α-cristobalite SiO2(101) with a single-silanol density of 4.9 nm⁻², loss peak (mostly the O-H stretch of hydrogen-bonded OH bonded to Si; the higher in wavenumber of 2 such) in the infrared difference spectrum (after less before, reacting groups only, field normal to the surface, 20 cm-1 line width) of the step Sn-O-H* + HfCl4 → Sn-O-HfCl3* + HCl (earlier: SnCl4 binds at O-H and loses Cl as HCl, then H2O replaces the grafted group's Cl with OH, releasing HCl (three times)), 1.6 nm² cell by r2SCAN+rVV10 (remark: such values missed their lab check in r2SCAN+rVV10; the product may have lower forms) → harmonic normal-mode frequency 3420 cm-1